DFT results

silicon (100) surface, initially bare with p(2×2) buckled dimers, with 13.5 × 10¹⁴ Br atoms/cm² adsorbed, A = 1.18 nm² per surface cell; r2SCAN+rVV10 (remark: a rebuilt layer, which a real surface needn't reach; from a provisional projection); avg. ICOHP (Si–Si back bonds, intact), before modification, surface Si binding 1 added Br -5.46 eV; avg. ICOHP (Si–Si back bonds, intact), after modification, surface Si bound to 1 added Br -5.46 eV